Calculated properties

1. Ta(HBr)NBr adsorbed on the nitrogen-terminated (10-11) face of epsilon-phase TaN: rev-vdW-DF2 (remark: some starts fell apart, so it may be short-lived) shortest bond from adsorbate Ta to surface N 2.19 Å, shortest bond from adsorbate Ta to surface Ta 2.72 Å, shortest bond from adsorbate Br to surface Ta 2.72 Å, shortest bond from adsorbate N to surface Ta 2.08 Å, longest Ta-Br bond length within the adsorbate 2.72 Å, Br-H bond length within the adsorbate 1.48 Å